Calculated properties

Within DFT (r2SCAN), a crystalline Ru3Pt electrode on amorphous zirconia, with 4.5 O/nm² at the interface (remark: a learned potential made the glass) is found to have an electrode work function (WF) after interface cleavage of 6.077 eV and an unrelaxed work of separation of 1.936 J m-2.

R-3m PdCoO2(01-12) on P-31m BaSb2O6(11-20) was studied in r²SCAN+rVV10 with HSE06 band edges (remark: this method failed a lab check: a barrier's change between two metals on one substrate), where its Schottky barrier Φn equals 1.70 eV and its Schottky barrier Φp equals 3.16 eV.

beryllium oxide (11-20)/SrMg2Sb2(10-11) was studied in r²SCAN+rVV10, where its work of separation (WoS) equals 0.34 J m-2, its minimum atom–atom distance between film and substrate equals 2.29 Å and its dipole-induced potential shift at the interface equals -0.49 eV.

Within r²SCAN+rVV10 with HSE06 band edges, a palladium disulfide (001)/germanium(100) heterostructure is found to have a band offset VBM(PdS2) − VBM(Ge) of -0.40 eV and a band offset CBM(PdS2) − CBM(Ge) of -0.16 eV.

Within HSE06 with spin–orbit coupling, Hg0.6875Mg0.3125S/Zn0.875Mg0.125Se0.5625Te0.4375, (001) orientation, at the in-plane lattice constant of InP is found to have a band offset CBM(Zn0.875Mg0.125Se0.5625Te0.4375) − CBM(Hg0.6875Mg0.3125S) of 1.348 eV, a band offset VBM(Hg0.6875Mg0.3125S) − VBM(Zn0.875Mg0.125Se0.5625Te0.4375) of -0.635 eV, a calculated energy gap of Hg0.6875Mg0.3125S of 1.300 eV and a calculated energy gap of Zn0.875Mg0.125Se0.5625Te0.4375 of 2.012 eV.

Within r²SCAN+rVV10, zirconium disilicide (010)/strontium metaniobate (010) (remark: this method failed a lab check: work of separation) is found to have a work of separation (WoS) of 1.69 J m-2.

a ScAl3C3(0001)/ScAl3N4(010) [wurtzite (11-20)] heterostructure was studied in r²SCAN+rVV10 with HSE06 band edges, where its band offset VBM(ScAl3C3) − VBM(ScAl3N4) equals 2.76 eV and its band offset CBM(ScAl3C3) − CBM(ScAl3N4) equals -1.55 eV.

Within r²SCAN+rVV10 with HSE06 band edges, a vertical arsenene/indium monoselenide heterostructure of monolayers is found to have a band offset CBM(arsenene) − CBM(InSe) of 0.455 eV.

MgS0.625Se0.375/Hg0.375Mg0.625Se, (001) orientation, at the in-plane lattice constant of InP was studied in HSE06 with spin–orbit coupling, where its band offset CBM(Hg0.375Mg0.625Se) − CBM(MgS0.625Se0.375) equals -1.254 eV, its band offset VBM(MgS0.625Se0.375) − VBM(Hg0.375Mg0.625Se) equals -0.880 eV, its calculated energy gap of MgS0.625Se0.375 equals 3.826 eV and its calculated energy gap of Hg0.375Mg0.625Se equals 1.692 eV.

P substituting for Si at the type-A NiSi2(111)/Si(111) interface (0.49×10¹⁴ per cm²) was studied in DFT (r2SCAN) (remark: an idealized interface; this method failed its lab check), where its ΔE_seg (bulk Si → interface) equals -0.50 eV and its ΔE_seg (NiSi2 bulk → interface) equals -0.95 eV.

anatase-structured titanium dioxide (001) with a chromium(110) overlayer was studied in r²SCAN+rVV10, where its interface distance d_int equals 1.37 Å.

Within r²SCAN with hybrid band edges, amorphous Si0.7Ca0.3O1.03N0.44 on a gallium nitride substrate (remark: a learned potential made the glass) is found to have a VBO (barrier for holes from GaN into Si0.7Ca0.3O1.03N0.44) of 0.478 eV.